Simulation summary

compound	space group	case	method	remark	result	measured
amorphous In-Ga-Zn-O (In:Ga:Zn = 4:2:3)	-	In atom (neighbours O at 2.07, 2.08, 2.11, 2.12 and 2.25 Å; nearest metal Zn at 3.04 Å), defect-free, quenched sample 4	LAK ΔSCF on r2SCAN geometries	not checked against measurements; a learned potential made the glass	In 3d chemical shift in binding energy, referenced to the average of all In sites in the defect-free film -0.03 eV	-
the aqueous half-reaction [MoOF3(HF)(H2O)] + e⁻ ⇌ [MoF4(OH)(H2O)]⁻	-	-	LC-ωPBE-D3(BJ)/SMD//B3LYP-D4 with no outer waters and a literature proton hydration energy	the same calculation in ωB97M-V/SMD missed its lab check; the method's mean absolute error on like measurements is 0.44 V	standard electrode potential relative to the standard hydrogen electrode (SHE) 0.37 V	-
wz-GaN with Ti and compensating vacancies on 18.8% and 6.25% of the cation lattice sites, respectively	-	stress-free, one quasi-random Ga36Ti9N48 cell, lowest unconstrained path found for polarization reversal in 48 formula units	r2SCAN	not checked against measurements	polarization switching barrier 90.9 meV per formula unit	-
hexagonal GaN	-	silicon-on-nitrogen substitution (Si_{N}), net spin 1 μB at charge +2 and 2 μB at charge +1, in a metastable form at charge +2	r2SCAN	one charge is never the lowest (negative U); the same atoms are lower as another defect; this method missed its lab check	charge-state transition level (2+/1+) referenced to the VBM 0.05 eV; charge-state transition level (2+/1+) under the CBM 2.32 eV	GaN (P63mc): defect level below the conduction band = 29 meV, or 0.029 eV (for Si, donor, from zero-field 1s-2p transition energy taken as 3/4 of binding energy, magneto-optical 1s-2p+ absorption), defect level below the conduction band = 30.4 meV, or 0.0304 eV (for Si, donor, from 1s-2p transition at zero field, magneto-optical absorption)
Cu	Fm-3m	r2SCAN structure	HSE06	-	vF (Fermi-surface average) 14.7 ×10⁵ m/s	-
zincblende GaAs	-	vanadium-on-gallium substitution, neutral, 2 unpaired electrons, 1e20 defects/cm³	PBEsol (partly with r2SCAN force constants) + T-matrix and Boltzmann transport	the same calculation in r2SCAN missed its lab check; leaves out scattering by the defect's spin or reorientation; from a small supercell, whose images affect the defect strongly	mean phonon-defect scattering rate τ⁻¹ at 0.5 THz from the mass perturbation VM alone 0.00099 ns⁻¹; mean phonon-defect scattering rate τ⁻¹ at 1 THz from the mass perturbation VM alone 0.020 ns⁻¹; mean phonon-defect scattering rate τ⁻¹ at 1.5 THz from the mass perturbation VM alone 0.17 ns⁻¹; mean phonon-defect scattering rate τ⁻¹ at 2 THz from the mass perturbation VM alone 1.3 ns⁻¹; mean phonon-defect scattering rate τ⁻¹ at 3 THz from the mass perturbation VM alone 4.6 ns⁻¹; mean phonon-defect scattering rate τ⁻¹ at 4 THz from the mass perturbation VM alone 0.66 ns⁻¹	-
amorphous In-Ga-Zn-O (In:Ga:Zn = 2:1:2)	-	Ga atom (bonded to 5 O at 1.91 to 2.09 Å), defect-free, quenched sample 1	HSE06 on r2SCAN geometries	such values missed their lab check; a learned potential made the glass	⁷¹Ga quadrupole coupling C_Q (eQV_zz/h) -16.2 MHz	-
monoclinic ZrO2	P21/c	beryllium-on-zirconium substitution (Be_{Zr}), charge -2, atom: O with 3 Zr at 2.06 to 2.15 Å, 2.4 Å from the defect	PBEsol ΔSCF on r2SCAN geometries	such values missed their lab check	O 1s core-level shift relative to the same site in the perfect crystal -0.96 eV; O 1s XPS chemical shift vs. the mean of all oxygen sites in the defect-free crystal -0.74 eV	-
gas-phase dissociative ionization e⁻ + InMeBr → InMe⁺ + Br + 2 e⁻	-	-	r2SCAN-D4//ωB97X-D3(BJ)	not checked against measurements	thermochemical reaction threshold ΔE(0 K) 9.77 eV	-
amorphous Ga2O3 (a-Ga2O3)	-	O atom (bonded to 3 Ga; 3.34 Å from the defect) at interstitial H (charge +1; as a hydroxyl; nearest metals Ga at 2.4 Å, Ga at 2.4 Å, Ga at 2.7 Å, Ga at 2.7 Å and Ga at 2.7 Å)	r2SCAN	such values missed their lab check; a learned potential made the glass	electric quadrupole coupling constant C_Q of the O-17 nucleus 4.53 MHz; ηQ 0.28	-
clean (100) surface of TiN	-	dicarbonyl(methylcyclopentadienyl)(nitrosyl)molybdenum adsorbed on a full inhibitor layer of acetic acid (bound by AcOH → C2H3O2* + ½ H2; 5.6 per nm²), less one molecule per cell,, 1.78 nm² cell, gas at 10 Pa	transition-state theory on rev-vdW-DF2//r2SCAN+rVV10	not checked against measurements; its electronic state is in doubt; with estimated vibrations	log10(θ) at adsorption-desorption equilibrium for the intact molecule, 250 °C, reactions ignored -6.8	-
4H-SiC(11-20):H	-	reaction SiHCl(g) + H* → SiH2Cl* (insertion in a surface bond) at a surface Si atom, 1.07 nm² cell	transition-state theory on rev-vdW-DF2//r2SCAN+rVV10	not checked against measurements	log₁₀ of the rate of crossing the barrier from the gas, per free site, in s⁻¹, at p = 1 Torr and T = 1100 °C 2.6; log₁₀ of the rate of crossing the barrier from the gas, per free site, in s⁻¹, at p = 1 Torr and T = 1350 °C 2.5; log₁₀ of the rate of crossing the barrier from the gas, per free site, in s⁻¹, at p = 1 Torr and T = 1600 °C 2.5; log10 k (s⁻¹) for barrier crossing from the adsorbed state, 1100 °C 11.0; log10 k (s⁻¹) for barrier crossing from the adsorbed state, 1350 °C 11.2; log10 k (s⁻¹) for barrier crossing from the adsorbed state, 1600 °C 11.3	-
fluorinated (0001)-oriented alpha-phase Al2O3, fluorine areal density 15.3×10¹⁴ cm⁻²	-	reaction Al(OCH3)* + F* + Si(CH3)3(OCH3)(g) → Al(OCH3)2* + SiF(CH3)3(g) at a top Al atom (originally bonded to 3 O and 3 F), 1.37 nm² cell	HSE06-D3(BJ)//r2SCAN+rVV10	not checked against measurements; a state may be metastable	ligand uptake energy (negative = exothermic) -0.28 eV	-
CH2CC_ads → CHCC_ads + H_ads on silicon-terminated TaSi2(10-12)	-	-	rev-vdW-DF2	-	d(C–H) at the transition state for the bond being cleaved 1.64 angstrom; ν‡ (magnitude of the imaginary frequency, fixed slab) 975 cm⁻¹; net atomic Bader charges summed over the adsorbate in the transition state -2.99 e; ΔE_ZPE‡ for the forward reaction -0.14 eV	-
dangling bond on a silicon atom with two Si and one O nearest neighbors, in the vicinity of the HfO2/Si(001) interface	-	0.4 Å into the Si from interface 1, the upper (001) face of Si against HfO2, total charge 0, reaction: Si• + H2O → Si-OH + H	r2SCAN	one path at one site in one model; the released atom ends up bonded, not free; only H's modes are counted, with one too many at the saddle; not checked against measurements	ZPE correction to Ea,fwd with ordinary hydrogen (protium) -0.131 eV; zero-point correction to the forward migration or reaction barrier for ²H -0.093 eV; ΔZPE of the reverse barrier with hydrogen -0.042 eV; ΔE_ZPE,rev (D) -0.030 eV; reaction ZPE change, products minus reactants, with ¹H -0.089 eV; ZPE correction to the reaction energy (D) -0.063 eV	-
attack of OH⁻, accompanied by N(CH3)4⁺, that cleaves the Si–O bond of Si(OH)3-OSiH3 (a molecular model of SiO2) in water	-	3 further explicit waters, etchant at 1 mol/L, its parts already together, associative path	ωB97M-V/C-PCM//B3LYP-D4	this method missed its lab check; the change with temperature is unreliable	log10 of the Eyring rate constant per bond (s⁻¹) at 80 °C and 1 M preassociated etchant 5.1	-
clean Ir(111)	-	surface Ir atom (bonded to 9 Ir, and to Cl of the adsorbate; 0.1 Å above the adsorbate-free surface's top heavy atom; one of 2 alike) beside intact adsorbed AlCl3, coverage 0.98 per nm²	RPBE ΔSCF on r2SCAN+rVV10 geometries	its lab check passed, but had no case like this	Fermi-referenced Ir 4f7/2 XPS binding energy calibrated to a single measured peak 60.58 eV; ΔBE(Ir 4f7/2) vs. the substrate peak -0.23 eV	-
gas-phase ion-pair formation e⁻ + ZrCl3(OMe) → ZrCl3⁻ + OCH3⁺ (rearranged) + e⁻	-	-	CCSD(T)//ωB97X-D3(BJ)	not checked against measurements; a ground state's spin is unsure	thermochemical reaction threshold ΔE(0 K) 10.81 eV	-
amorphous In-Ga-Zn oxide (In:Ga:Zn = 1:3:6)	-	O atom (bonded to 2 Ga and 1 Zn at 1.80 to 2.01 Å), defect-free, quenched sample 3	r2SCAN	such values missed their lab check; a learned potential made the glass; the sign means little, as η is near 1	electric quadrupole coupling constant C_Q of the O-17 nucleus 5.51 MHz; ηQ 0.92	-
amorphous InGaZnO4 (cooled at 270 K/ps)	-	O atom (neighbours Zn at 1.98 Å (which has 6 O), Zn at 2.00 Å (4 O), In at 2.17 Å (5 O), In at 2.18 Å (6 O)), defect-free, quenched sample 7	LAK ΔSCF on r2SCAN geometries	not checked against measurements; a learned potential made the glass	O 1s chemical shift in binding energy, referenced to the average of all O sites in the defect-free film -0.01 eV	-
the gas-phase dissociative electron attachment e⁻ + AlH(NCO) → Al(NCO)⁻ + H	-	-	PBE0-D3(BJ)//ωB97X-D3(BJ)	not checked against measurements	thermochemical reaction threshold ΔE(0 K) 1.25 eV	-
hcp Ru(0001) / D022 Al3Nb(112) junction	-	listed from the bottom up, matched at 13:3 surface cells, strained by up to 2%, each crystal's close-packed rows turned from the last one's by 21°	r2SCAN	this method missed its lab check; an idealized interface	Wad (Al3Nb on Ru) 4.04 J/m²	-
CH3N(C)CHCH(O)N(CH)CH3* on Co(0001)	-	-	r2SCAN+rVV10//rev-vdW-DF2	the same calculation in rev-vdW-DF2 missed its lab check; its magnetic state may differ from rev-vdW-DF2's	formation energy relative to CH4(g), NH3(g), H2O(g) and H2(g) 8.72 eV	-
elementary step *PtO → *Pt + *O on Pt(111)	-	-	optB88-vdW//rev-vdW-DF2	the same calculation in rev-vdW-DF2 missed its lab check; the barrier may be far too high, as the path may not begin at the reactant's lowest pose	reaction barrier measured from the adsorbed reactant 0.84 eV	-